zinc-blende GaAs (F-43m), N on As's site next to Sn on Ga's site, in its lowest form at each charge by DD-r2SCAN → acceptor ionization energy (−1/0) 1.11 eV, pressure coefficient of the energy separation from the VBM up to the (0/-1) level 24 meV/GPa, d[E$_C$ − ε(0/-1)]/dP 90 meV/GPa
monoclinic hafnium(IV) oxide, substitutional calcium on the hafnium site adjacent to substitutional tantalum on the hafnium site, minimum-energy configuration at every charge state by r2SCAN (remark: the pair may not be bound; one charge would lose its carrier to a band; not checked against measurements) → triple acceptor level (−3/−2) above E$_v$ 4.79 eV, pressure coefficient of the energy separation from the VBM up to the (-2/-3) level 31 meV/GPa, d[E$_C$ − ε(-2/-3)]/dP -25 meV/GPa
diamond cubic Si (Fd-3m), Ge on Si's site next to interstitial F, net spin 1 μB at charge 0 and 0 μB at charge -1, in a metastable form at charge -1 by r2SCAN (remark: one charge is never the lowest (negative U); it has rearranged away from the named sites; the pair isn't bound at some charges; one charge would lose its carrier to a band; this method missed its lab check) → acceptor ionization energy (−1/0) 0.90 eV, acceptor level (−1/0) below E$_c$ -0.12 eV
alpha-quartz silicon(IV) oxide, substitutional fluorine on the oxygen site adjacent to substitutional hafnium on the silicon site, net spin moment: 0 μB for charge +1, 1 μB for charge 0, metastable defect configuration for charge +1 by r2SCAN (remark: it has rearranged away from the named sites; one charge is never the lowest (negative U); this method missed its lab check) → donor level (0/+1) above E$_v$ 4.58 eV, donor ionization energy (0/+1) 2.03 eV
tetragonal ordered Mg$_{0.5}$Zn$_{0.5}$Se (P$\bar{4}$m2, No. 115), arsenic interstitial, alloy with an ordered atomic arrangement by r2SCAN+rVV10 with HSE06 band edges (remark: a lower state may be missing; the host's gap may be too narrow) → donor level (0/+1) above E$_v$ 1.55 eV, donor ionization energy (0/+1) 1.39 eV, acceptor ionization energy (−1/0) 1.98 eV, acceptor level (−1/0) below E$_c$ 0.96 eV
cubic ordered Mg$_{0.75}$Cd$_{0.25}$Te (P$\bar{4}$3m, No. 215), substitutional rhodium on the magnesium site, alloy with an ordered atomic arrangement by r2SCAN+rVV10 with HSE06 band edges (remark: spin-orbit coupling matters here, and is left out; less sure for a partly filled d or f shell; the host's gap may be too narrow) → donor level (0/+1) above E$_v$ 0.62 eV, donor ionization energy (0/+1) 2.14 eV, acceptor ionization energy (−1/0) 1.90 eV, acceptor level (−1/0) below E$_c$ 0.85 eV
Ga-for-Sn substitution with an adjacent S vacancy in isolated monolayer 1T-SnS$_2$ by r2SCAN+rVV10 (remark: such values missed their lab check) → acceptor ionization energy (−1/0) 1.81 eV, acceptor level (−1/0) below E$_c$ 0.14 eV, defect level ε(0/-1) with respect to the vacuum level -5.30 eV
α-Al2O3 (R-3c), C on O's site next to Ga on Al's site, in its lowest form at each charge by r2SCAN (remark: not checked against measurements) → acceptor ionization energy (−1/0) 2.72 eV, pressure coefficient of the energy separation from the VBM up to the (0/-1) level 9 meV/GPa, d[E$_C$ − ε(0/-1)]/dP 41 meV/GPa
rutile titanium(IV) oxide (P4$_2$/mnm, No. 136), nitrogen interstitial by r2SCAN with HSE06 band edges (remark: a lower state may be missing; a charge may not be stable; an unsure finite-size correction; the host's gap is unsure) → transition level (+3/+5) above E$_v$ 1.21 eV, transition level (+3/+5) below E$_c$ 2.17 eV
β-carborundum, substitutional boron on the carbon site, total spin moment of 2 μB in the +1 charge state and 1 μB in the 0 charge state by HISS (remark: this method missed its lab check) → donor level (0/+1) above E$_v$ 0.33 eV, donor ionization energy (0/+1) 2.42 eV
c-diindium trioxide, substitutional arsenic on the oxygen site, net spin moment: 0 μB for charge +5, 1 μB for charge +4, metastable defect configuration for charge +5 by HISS (remark: it has rearranged away from the named sites; one charge is never the lowest (negative U); an unsure charge correction; this method missed its lab check) → transition level (+4/+5) above E$_v$ 2.20 eV, transition level (+4/+5) below E$_c$ 1.35 eV
monoclinic BiSbTe$_3$ (P2/m, No. 10), substitutional lead on the bismuth site, alloy with an ordered atomic arrangement by r2SCAN+rVV10 with HSE06 band edges + a hydrogenic model with r2SCAN's band mass (remark: an unsure finite-size correction; spin-orbit coupling matters here, and is left out; this method missed its lab check) → acceptor ionization energy (−1/0) 0.00 eV, acceptor level (−1/0) below E$_c$ 0.60 eV